First-principles data

compound, system, theory, remark, quadrupole coupling C_Q of ¹⁷O [MHz], field-gradient asymmetry η
reduced-density amorphous InGaZnO₄ (ρ = 4.75 g cm⁻³), "O atom (bonded to 1 In, 1 Ga and 2 Zn; 3.79 Å from the defect) at interstitial H (charge +1; as a hydroxyl; nearest metals In at 2.6 Å, In at 2.6 Å, In at 3.0 Å, Ga at 3.0 Å and Zn at 3.3 Å)", DFT-r2SCAN, such values missed their lab check; a learned potential made the glass, 2.98, 0.10